Calculated properties

ScMg2Al20 (Amm2, orthorhombic) (NSP calculation) was studied in DFT (r2SCAN), where its volume equals 16.6 Å³/atom. Li2ZnO2 (P-4m2, tetragonal) was studied in DFT (r2SCAN), where its net moment equals 0.00 μB/atom. Mg2P2Se6 (R-3) was studied in r2SCAN+rVV10, where its theoretical band gap equals 2.44 eV. Within PBEsol, Si: silicon with 2 Pt and 2 H added, structure 35f21c is found to have an energy from the start of 0.17 eV.